diamond-cubic germanium, Co at a substitutional site, at the measured lattice, charge -2, spin 3/2, about Td symmetry, nucleus: Co with 4 Ge at 2.35 to 2.36 Å, part of the defect and with the most spin; r2SCAN on HSE06 geometries (remark: transition-metal guests' couplings missed their lab check; the orbital term is left out, and may be large; in a test radical the isotropic part was over 25% off the all-electron value); ⁵⁹Co Fermi contact coupling constant -33.8 MHz; b(⁵⁹Co) (defined by A<sub>∥</sub> = a + 2b) 0.00 MHz